Simulation summary

DFT (r2SCAN) gives Cu_Ru at the RuAl(110)//Ti(0001) CSL interface (Γ = 1/1.26 atoms/nm², 10:18 interface supercell, twisted by 5.3°, Ti lattice strained -2.2% and -4.2%) (remark: not checked against measurements; an idealized interface, with no sites tried inside the Ti) a segregation energy from a substitutional site in bulk RuAl (negative if bound) (most stable site) of 0.08 eV.
DFT (r2SCAN) gives Co-for-Ru substitution at the CSL interface of RuAl(110) and TiN(111) (Ti-terminated) (1 solute per 1.64 nm², 13:21 surface unit cell match, twist angle 11.3°, TiN strain 1.7% and -1.2%) (remark: not checked against measurements; an idealized interface, with no sites tried inside the TiN) a segregation energy from a substitutional site in bulk RuAl (negative if bound) (most stable site) of -0.08 eV.